Calculations on YNi₄Si (Cmmm) with PET-OMat-S (machine-learned potential) yield a volume per atom of 13.6 Å^3/atom.

Calculations on BaGaAlSe₄ (P4/nbm) (biaxially strained by -0.75% in the (001) plane) with HSE06 yield a volume per atom of 29.0 Å^3/atom.

Calculations on Li₂GeTe₃ (Imm2) with M11 yield a calculated smallest direct gap of 5.219 eV.

With r2SCAN, we obtain for HfScB₄ (P6/mmm) (SL with (m, n) = (2, 2)) an intrinsic resistivity at 300 K of 11.7 μΩ·cm.